First-principles data

[r2SCAN] water molecule taken up intact or as two OH groups by a loosely packed amorphous InGaZnO4 network of density 5.53 g/cm³, charge 0, as two hydroxyls, with O bonded to In at 2.11 Å, In at 2.16 Å, and O bonded to Ga at 1.89 Å, Zn at 2.02 Å (remark: a learned potential made the glass): highest harmonic wavenumber of the defect's atoms, with the host held = 3577 cm-1, mean Bader charge of that O = -1.27 e
[r2SCAN] nitrogen substituting for oxygen in amorphous indium zinc oxide with In:Zn = 1:2, charge -1, as a nitride ion, with N bonded to Zn at 1.89 Å, Zn at 1.98 Å, Zn at 2.00 Å, In at 2.21 Å (remark: a learned potential made the glass): highest harmonic wavenumber of the defect's atoms, with the host held = 606 cm-1, Bader charge of that N = -1.54 e
[r2SCAN] Cl_O defect in a-In-Ga-Zn-O with a cation ratio of In:Ga:Zn = 2:2:1, charge +1, as a chloride ion, with Cl bonded to Ga at 2.23 Å, In at 2.61 Å, Ga at 2.68 Å (remark: a learned potential made the glass): highest harmonic wavenumber of the defect's atoms, with the host held = 323 cm-1, Bader charge of that Cl = -0.64 e
[r2SCAN] F interstitial in 1:1:2 (In:Ga:Zn) amorphous In-Ga-Zn oxide, charge -1, as a fluoride ion, with F bonded to Zn at 2.03 Å, Zn at 2.14 Å, In at 2.20 Å (remark: a learned potential made the glass): highest harmonic wavenumber of the defect's atoms, with the host held = 368 cm-1, Bader charge of that F = -0.80 e
[r2SCAN] chlorine substituting for oxygen in amorphous gallium zinc oxide with Ga:Zn = 1:5, charge -1, as a chloride ion, with two electrons trapped near it, with Cl bonded to Zn at 2.36 Å, Zn at 2.44 Å, Zn at 2.55 Å, Zn at 2.59 Å (remark: a learned potential made the glass; in a larger cell the conduction band may take its electrons): highest harmonic wavenumber of the defect's atoms, with the host held = 251 cm-1, Bader charge of that Cl = -0.67 e
[r2SCAN] one absorbed water molecule (undissociated or split into a hydroxyl pair) in an amorphous oxide with cation ratio In:Ga:Zn = 10:1:1, charge 0, as two hydroxyls, with O bonded to In at 2.26 Å, In at 2.32 Å, In at 2.33 Å, and O bonded to In at 2.15 Å, In at 2.18 Å (remark: a learned potential made the glass): highest harmonic wavenumber of the defect's atoms, with the host held = 3593 cm-1, mean Bader charge of that O = -1.29 e
[r2SCAN] O_i in a-In2O3, charge -2, as an oxide ion, with O bonded to In at 2.15 Å, In at 2.16 Å, In at 2.19 Å, In at 2.25 Å (remark: a learned potential made the glass): highest harmonic wavenumber of the defect's atoms, with the host held = 490 cm-1, Bader charge of that O = -1.30 e
[r2SCAN] fluorine substituting for oxygen in amorphous indium zinc oxide with In:Zn = 1:5, charge +1, as a fluoride ion, with F bonded to Zn at 2.03 Å, In at 2.19 Å, In at 2.48 Å (remark: a learned potential made the glass): highest harmonic wavenumber of the defect's atoms, with the host held = 379 cm-1, Bader charge of that F = -0.80 e
[r2SCAN] N on O's site in amorphous In-Ga oxide (In:Ga = 1:5), charge -1, as a nitride ion, with N bonded to Ga at 1.80 Å, Ga at 1.85 Å, Ga at 1.88 Å (remark: a learned potential made the glass): highest harmonic wavenumber of the defect's atoms, with the host held = 848 cm-1, Bader charge of that N = -1.61 e
[r2SCAN] F on O's site in amorphous In-Ga-Zn oxide (In:Ga:Zn = 1:1:4), charge -1, as a fluoride ion, with two electrons trapped near it, with F bonded to Zn at 2.01 Å, Zn at 2.07 Å, In at 2.30 Å (remark: a learned potential made the glass; in a larger cell the conduction band may take its electrons): highest harmonic wavenumber of the defect's atoms, with the host held = 361 cm-1, Bader charge of that F = -0.81 e
[r2SCAN] one absorbed water molecule (undissociated or split into a hydroxyl pair) in an amorphous oxide with cation ratio In:Ga:Zn = 2:1:1, charge 0, as two hydroxyls, with O bonded to Zn at 2.06 Å, In at 2.11 Å, and O bonded to Ga at 1.85 Å, Zn at 2.04 Å (remark: a learned potential made the glass): highest harmonic wavenumber of the defect's atoms, with the host held = 3653 cm-1, mean Bader charge of that O = -1.27 e
[r2SCAN] N on O's site in amorphous In-Ga oxide (In:Ga = 3:1), charge -1, as a nitride ion, with N bonded to Ga at 1.86 Å, Ga at 1.89 Å, In at 2.12 Å (remark: a learned potential made the glass): highest harmonic wavenumber of the defect's atoms, with the host held = 664 cm-1, Bader charge of that N = -1.59 e
[r2SCAN] F on O's site in amorphous Ga-Zn oxide (Ga:Zn = 1:2), charge -1, as a fluoride ion, with two electrons trapped near it, with F bonded to Ga at 1.86 Å, Zn at 2.09 Å (remark: a learned potential made the glass; in a larger cell the conduction band may take its electrons): highest harmonic wavenumber of the defect's atoms, with the host held = 478 cm-1, Bader charge of that F = -0.81 e
[r2SCAN] F interstitial in 1:3:2 (In:Ga:Zn) amorphous In-Ga-Zn oxide, charge -1, as a fluoride ion, with F bonded to Zn at 2.04 Å, Ga at 2.20 Å, In at 2.51 Å (remark: a learned potential made the glass): highest harmonic wavenumber of the defect's atoms, with the host held = 312 cm-1, Bader charge of that F = -0.81 e
[r2SCAN] O interstitial in 2:3:1 (In:Ga:Zn) amorphous In-Ga-Zn oxide, charge -2, as an oxide ion, with O bonded to Ga at 1.96 Å, In at 2.14 Å, In at 2.14 Å (remark: a learned potential made the glass): highest harmonic wavenumber of the defect's atoms, with the host held = 535 cm-1, Bader charge of that O = -1.31 e